We ran harmonic transition-state theory on RPBE//rev-vdW-DF2 on the surface reaction EtCpH(ads) → EtCp(ads) + H(ads) on Ru(10-15) (EtCpH: 1-ethylcyclopentadiene) and found that its 200 °C forward rate constant, log10(k/s⁻¹) is 8.3, its 300 °C forward rate constant, log10(k/s⁻¹) is 9.2, its 400 °C forward rate constant, log10(k/s⁻¹) is 9.9, its log10 of the reverse rate constant in s⁻¹ at 300 °C, per site at unit coverages is 5.1 and its log10 of the reactive uptake coefficient per gas-surface collision at T = 300 °C is 0.0.
We ran ωB97M-V//PBE0-D3(BJ) on the gas-phase reaction TiCp2Me2 + HF → TiCp2MeF + CH4 (remark: not checked against measurements) and found that its 298 K reaction enthalpy is -192.7 kJ/mol, its Δ_rG (298 K, 1 bar) is -194 kJ/mol, its Δ_rG (500 K, 1 bar) is -194 kJ/mol and its Δ_rG (700 K, 1 bar) is -193 kJ/mol.